First-principles data

r²SCAN run on Fe5Al8 (P4/mmm, No. 123) finished: calculated band gap = 0.00 eV
r²SCAN+rVV10 run on AlGeSe (R-3m, No. 166) finished: calculated band gap = 0.98 eV
r²SCAN+rVV10 run on Au3TaSe4 (P-43m, No. 215) finished: calculated band gap = 0.66 eV
r²SCAN run on Sc3AlN4 (Cmc2_1, No. 36) finished: calculated band gap = 0.45 eV